DFT results

[r2SCAN, quasi-harmonic to first order] orthorhombic CaAgAs (Pnma): mean linear thermal expansion coefficient at 300 K from r2SCAN = 18.5 ppm/K, Grüneisen γ (300 K, r²SCAN) = 1.94, r2SCAN thermal pressure coefficient at 300 K = 3.58 MPa/K
[r2SCAN, quasi-harmonic to first order] GdF3 (P63/m): mean linear thermal expansion coefficient at 300 K from r2SCAN = 12.8 ppm/K, mean linear CTE (300–1000 K, r2SCAN) = 14.0 ppm/K, Grüneisen γ (300 K, r²SCAN) = 1.00, r2SCAN thermal pressure coefficient at 300 K = 2.53 MPa/K
[r2SCAN, quasi-harmonic to first order] PrNi2Pt3 (P6/mmm): mean linear thermal expansion coefficient at 300 K from r2SCAN = 8.9 ppm/K, mean linear CTE (300–1000 K, r2SCAN) = 9.4 ppm/K, Grüneisen γ (300 K, r²SCAN) = 2.03, r2SCAN thermal pressure coefficient at 300 K = 4.93 MPa/K
[r2SCAN+rVV10, quasi-harmonic to first order] Na2CdSiSe4 (I-42m): mean linear thermal expansion coefficient at 300 K from r2SCAN = 27.1 ppm/K, Grüneisen γ (300 K, r²SCAN) = 1.52
[r2SCAN, quasi-harmonic to first order] tetragonal PrNi2As2 (I4/mmm): mean linear thermal expansion coefficient at 300 K from r2SCAN = 14.1 ppm/K, mean linear CTE (300–1000 K, r2SCAN) = 14.7 ppm/K, Grüneisen γ (300 K, r²SCAN) = 2.15, r2SCAN thermal pressure coefficient at 300 K = 5.09 MPa/K
[r2SCAN, quasi-harmonic to first order] Ir4Zn3Ge (Im-3m): mean linear thermal expansion coefficient at 300 K from r2SCAN = 10.0 ppm/K, mean linear CTE (300–1000 K, r2SCAN) = 10.3 ppm/K, Grüneisen γ (300 K, r²SCAN) = 2.45, r2SCAN thermal pressure coefficient at 300 K = 7.12 MPa/K
[r2SCAN, quasi-harmonic to first order] cubic MnFeCoSi (F-43m): mean linear thermal expansion coefficient at 300 K from r2SCAN = 8.9 ppm/K, mean linear CTE (300–1000 K, r2SCAN) = 10.0 ppm/K, Grüneisen γ (300 K, r²SCAN) = 1.81, r2SCAN thermal pressure coefficient at 300 K = 6.16 MPa/K
[r2SCAN, quasi-harmonic to first order] monoclinic Nd3Gd(BO3)4 (Pm): mean linear thermal expansion coefficient at 300 K from r2SCAN = 13.0 ppm/K, mean linear CTE (300–1000 K, r2SCAN) = 14.2 ppm/K, Grüneisen γ (300 K, r²SCAN) = 1.95, r2SCAN thermal pressure coefficient at 300 K = 4.61 MPa/K
[r2SCAN+rVV10, quasi-harmonic to first order] hexagonal La2ThBe3Si3 (P63/mcm): mean linear thermal expansion coefficient at 300 K from r2SCAN = 7.4 ppm/K, mean linear CTE (300–1000 K, r2SCAN) = 8.3 ppm/K, Grüneisen γ (300 K, r²SCAN) = 1.15, r2SCAN thermal pressure coefficient at 300 K = 2.07 MPa/K
[r2SCAN, quasi-harmonic to first order] tetragonal BaAu4Cd2 (I4/mmm): mean linear thermal expansion coefficient at 300 K from r2SCAN = 25.0 ppm/K, Grüneisen γ (300 K, r²SCAN) = 3.09, r2SCAN thermal pressure coefficient at 300 K = 5.77 MPa/K
[r2SCAN, quasi-harmonic to first order] orthorhombic Na3Y(BO3)2 (P212121): mean linear thermal expansion coefficient at 300 K from r2SCAN = 8.5 ppm/K, Grüneisen γ (300 K, r²SCAN) = 0.67, r2SCAN thermal pressure coefficient at 300 K = 1.59 MPa/K, r2SCAN a-axis CTE at 300 K = 25.3 ppm/K, linear thermal expansion coefficient along the b axis at 300 K (r2SCAN) = 28.1 ppm/K, coefficient of linear thermal expansion parallel to c at 300 K from DFT with the r2SCAN functional = -28.1 ppm/K
[r2SCAN, quasi-harmonic to first order] orthorhombic CaHSeI (Ima2): mean linear thermal expansion coefficient at 300 K from r2SCAN = 25.1 ppm/K, Grüneisen γ (300 K, r²SCAN) = 0.81, r2SCAN thermal pressure coefficient at 300 K = 0.95 MPa/K, r2SCAN a-axis CTE at 300 K = 6.4 ppm/K, linear thermal expansion coefficient along the b axis at 300 K (r2SCAN) = 54.7 ppm/K, coefficient of linear thermal expansion parallel to c at 300 K from DFT with the r2SCAN functional = 14.1 ppm/K
[r2SCAN, quasi-harmonic to first order] marcasite-type RuP2 (Pnnm): mean linear thermal expansion coefficient at 300 K from r2SCAN = 5.1 ppm/K, mean linear CTE (300–1000 K, r2SCAN) = 5.9 ppm/K, Grüneisen γ (300 K, r²SCAN) = 1.27
[r2SCAN, quasi-harmonic to first order] ThCr2Si2-type BaCu2S2: mean linear thermal expansion coefficient at 300 K from r2SCAN = 24.3 ppm/K, Grüneisen γ (300 K, r²SCAN) = 2.50, r2SCAN thermal pressure coefficient at 300 K = 5.14 MPa/K
[r2SCAN, quasi-harmonic to first order] tetragonal Rb4Au2O (I4/mmm): mean linear thermal expansion coefficient at 300 K from r2SCAN = 32.3 ppm/K, Grüneisen γ (300 K, r²SCAN) = 1.22, r2SCAN thermal pressure coefficient at 300 K = 1.32 MPa/K
[r2SCAN, quasi-harmonic to first order] orthorhombic SrZn2Ge2O7 (Cmcm): mean linear thermal expansion coefficient at 300 K from r2SCAN = 1.4 ppm/K, mean linear CTE (300–1000 K, r2SCAN) = 2.7 ppm/K, Grüneisen γ (300 K, r²SCAN) = 0.17, r2SCAN thermal pressure coefficient at 300 K = 0.38 MPa/K, r2SCAN a-axis CTE at 300 K = 4.5 ppm/K, linear thermal expansion coefficient along the b axis at 300 K (r2SCAN) = -8.5 ppm/K